First-principles data

Formula, Space group, Functional, Result
FeO8SbTi2, #12, r²SCAN+U, largest atomic magnetic moment 4.03 Bohr magnetons; magnetisation μ_0M 0.00 T; energy advantage of parallel spin alignment over the best alternative arrangement -6 meV per magnetic atom
K2LiO4V, #12, DFT (r2SCAN), volumetric mass density 2.77 g/cm3; energy relative to competing phases -13 meV atom⁻¹; atomization energy per atom 4.86 eV/atom
Bi2SnS4, Pnma, DFT (r2SCAN), modulus of rigidity 17 GPa; Young's modulus E 40 GPa
BBeO4Ti, #62, DFT (r2SCAN), formation energy per atom -2.75 eV/atom